DFT results

At the HSE06 level, an Ag atom occupying an Al lattice site in alpha-alumina [R-3c] (net spin 2 μB at charge 0 and 1 μB at charge -1) (remark: such energies were too low in their lab check) shows a classical (Franck-Condon) emission energy for radiative electron capture at charge 0 of 4.02 eV, an E_opt (vertical), electron photoionization to the conduction band from charge -1 of 6.34 eV, a vertical emission energy for radiative capture of a hole by the defect in charge state -1 of 1.77 eV and a vertical hole photoionization energy of the defect in charge state 0 of 4.09 eV.

At the r2SCAN level, a C atom occupying an O lattice site in ferroelectric orthorhombic hafnium oxide (on the O site with 4 Hf neighbours at a mean 2.18 Å, net spin 0 μB at charge +6 and 1 μB at charge +5, in a metastable form at charge +6) (remark: it has rearranged away from the named sites; one charge is never the lowest (negative U); an unsure charge correction; a lower structure may be missing; such energies were too low in their lab check) shows a classical (Franck-Condon) emission energy for radiative electron capture at charge +6 of 1.91 eV and a vertical hole photoionization energy of the defect in charge state +6 of 3.03 eV.